DFT results

one added water molecule (whole or as two hydroxyls) in amorphous In-Ga-Zn oxide (In:Ga:Zn = 3:1:1), charge 0, as a whole molecule, with O bonded to In at 2.33 Å, In at 2.59 Å | r2SCAN meta-GGA (remark: a learned potential made the glass) | highest harmonic vibrational frequency of the defect atoms (host fixed) 3047 cm⁻¹ | net atomic charge of that O from Bader analysis -1.30 e
the reaction cyclo[C(C(C)(CH3))CHCHC(CH3)CHCH]* + O* → cyclo[C(C(C)(CH3))CHCHC(CH2)CHCH]* + OH* on Ru(0001) | harmonic transition-state theory on r2SCAN+rVV10//rev-vdW-DF2 (remark: the same calculation in rev-vdW-DF2 missed its lab check on barriers) | log10 of the forward rate constant in s⁻¹ at 200 °C, per site at unit coverages -4.1 | log10 of the forward rate constant in s⁻¹ at 300 °C, per site at unit coverages -1.1 | log10 of the forward rate constant in s⁻¹ at 400 °C, per site at unit coverages 1.0 | lg(k_rev/s⁻¹) at 300 °C, site-normalised, unit coverages 2.1
silicon-I, vacancy next to a substitutional antimony atom (V_Si–Sb_Si), charge -2, spin 1/2, about D3d symmetry, nucleus: Si with 4 Si at 2.36 to 2.37 Å, 6.06 Å from the atom with the most spin, mean of 6 alike | r2SCAN on HSE06 geometries (remark: probably depends on the cell's size; sensitive to the k-mesh) | ∫(ρ↑ − ρ↓) dV over the atom's Voronoi cell 0.007 electrons
film of SiO2 on (001) Si0.75Ge0.25 fully strained to Si, Si atom (bonded to 3 O at 1.64 Å and 1 Ge at 2.46 Å; 1.4 Å into the amorphous SiO2 from the interface) in a stack | HSE06 hybrid DFT (remark: one small model of the interface; the alloy is an ordered stand-in) | net charge on Si from ground-state IAO population analysis 1.51 e
gaseous O3, at 10 Pa with 100 Pa N2 as the bath gas | unimolecular rate theory on ωB97M(2)//PBE0-D3(BJ) (remark: the same calculation in ωB97M-V missed its lab check on main-group rates) | upper bound on the total one-step unimolecular decomposition rate constant, as log10(k/s⁻¹), at 100 °C -1.8 | upper bound on the total one-step unimolecular decomposition rate constant, as log10(k/s⁻¹), at 200 °C 0.3 | upper bound on the total one-step unimolecular decomposition rate constant, as log10(k/s⁻¹), at 300 °C 1.6 | upper bound on the total one-step unimolecular decomposition rate constant, as log10(k/s⁻¹), at 400 °C 2.5 | temperature at which the maximum estimate of the total one-step unimolecular dissociation rate reaches 0.01 s⁻¹ 90 °C
a-HfO2 with an OH site density of 6.7 sites/nm², reaction Si(nPr)(OMe)3 → Si(nPr)(OMe)2* + OMe* (with further changes of bonds; Si(nPr)(OMe)3 = trimethoxy(propyl)silane), cell footprint 1.19 nm² | ωB97M-V//r2SCAN+rVV10 (remark: r2SCAN+rVV10 missed its lab check on barriers; a lower path may exist; one patch of a glass that a learned potential made) | activation barrier relative to the adsorbed state 0.97 eV | transition-state level, with the zero of energy at the separated reactants -0.70 eV
a-Al2O3 with an OH site density of 7.2 sites/nm², MoO2Cl2 adsorbed on a full inhibitor layer of pyridine (bound by pyridine → pyridine*; 0.9 per nm²), supercell area 1.11 nm², p_gas = 10 Pa | transition-state theory on r2SCAN+rVV10 (remark: not checked against measurements; one patch of a glass that a learned potential made; the slab has a lower form; with estimated vibrations) | log₁₀ of the equilibrium fractional surface coverage of the undissociated molecule at 400 °C, reactions excluded -1.0
MgPt5P [P4/mmm], r2SCAN structure | HSE06 + Boltzmann transport with a constant mean free path (remark: the same calculation in r2SCAN missed its lab check) | Hall carrier density at 295 K from the absolute value of the average Hall coefficient 1.62 ×10²² cm⁻³ | μ_H(295 K) per nm of mean free path 2.41 cm²/(V s)
gaseous Sn(NH2)3⁺, cation of: triamidotin | ωB97M-V//ωB97X-D3(BJ) (remark: a structure keeps a stray imaginary mode) | ground-state spin multiplicity (2S + 1) 1
gaseous RuOCl, name: chlorooxoruthenium | r2SCAN-D4//ωB97X-D3(BJ) (remark: a ground state's spin is unsure) | change in electronic energy from quartet to doublet 0.21 eV
an O vacancy in amorphous InGaZnO4 of low density (5.24 g/cm³), 168-atom sample no. 3 | HSE06 (relaxed in HSE06) (remark: a learned potential made the glass; not checked against measurements; corrected for the glass's own relaxation) | minimax barrier for long-range diffusion starting at the lowest-energy site, charge state +2 1.79 eV
beta-Si3N4 [P63/m], Al on Si's site next to interstitial O, charge 0, spin 1/2, about C1 symmetry, nucleus: Si with 4 N at 1.70 to 1.78 Å, 2.43 Å from the atom with the most spin | HSE06 hybrid DFT (remark: the isotropic part lacks core polarization) | eigenvalue of A(²⁹Si) closest to zero 1.49 MHz | ²⁹Si hyperfine parameter A_2 (principal values ordered by magnitude) 3.16 MHz | ²⁹Si A-tensor eigenvalue of greatest magnitude 3.49 MHz